First-principles data

RPBE run on PtAl2 in Fm-3m, C_Pt center (remark: not checked against measurements; a lower pair with a displaced host atom isn't counted) finished: defect formation energy relative to the lowest-energy C site at the Pt-rich limit where a native defect becomes spontaneous = 0.10 eV
RPBE run on Ir in Fm-3m, C_i-V_Ir (remark: not checked against measurements) finished: formation energy relative to the most stable C site = 0.47 eV
DFT-PBEsol run on Al3Ni in Pnma, carbon displaced off-center from the aluminum lattice site, Al 8d site (remark: not checked against measurements) finished: defect formation energy relative to the lowest-energy C site at the Al-rich limit where a native defect becomes spontaneous = 1.88 eV, defect formation energy relative to the lowest-energy C site at the Ni-rich limit where a native defect becomes spontaneous = 0.86 eV, relative formation energy of C (most stable site = 0) at chemical potentials midway between the two limits = 1.17 eV
DFT-PBEsol run on Al2Ti in Cmmm, C_i-V_Al, V_Al(4j), a shorter than b (remark: not checked against measurements) finished: defect formation energy relative to the lowest-energy C site at the Al-rich limit where a native defect becomes spontaneous = 2.23 eV, defect formation energy relative to the lowest-energy C site at the Ti-rich limit where a native defect becomes spontaneous = 1.50 eV, relative formation energy of C (most stable site = 0) at chemical potentials midway between the two limits = 1.86 eV
RPBE run on Zr2Si in I4/mcm, rearranged defect that started as C on the Zr site (remark: not checked against measurements; a host atom left its site as it relaxed) finished: defect formation energy relative to the lowest-energy C site at the Zr-rich limit where a native defect becomes spontaneous = 5.38 eV, defect formation energy relative to the lowest-energy C site at the Si-rich limit where a native defect becomes spontaneous = 2.19 eV, relative formation energy of C (most stable site = 0) at chemical potentials midway between the two limits = 3.11 eV
DFT-PBEsol run on Ti5Si3 in P63/mcm, C_i-V_Ti, Ti vacancy at the 6g site (remark: not checked against measurements; a lower pair with a displaced host atom isn't counted; probably only metastable against splitting into two defects) finished: defect formation energy relative to the lowest-energy C site at the Ti-rich limit where a native defect becomes spontaneous = 4.92 eV, defect formation energy relative to the lowest-energy C site at the Si-rich limit where a native defect becomes spontaneous = 3.50 eV, relative formation energy of C (most stable site = 0) at chemical potentials midway between the two limits = 4.21 eV
DFT-PBEsol run on Ni2Si in Pnma, C_i-V_Ni, vacancy at the Ni 4c site, NN shell Si at 2.32 Å (remark: not checked against measurements) finished: defect formation energy relative to the lowest-energy C site at the Ni-rich limit where a native defect becomes spontaneous = 2.05 eV, defect formation energy relative to the lowest-energy C site at the Si-rich limit where a native defect becomes spontaneous = 0.28 eV, relative formation energy of C (most stable site = 0) at chemical potentials midway between the two limits = 0.57 eV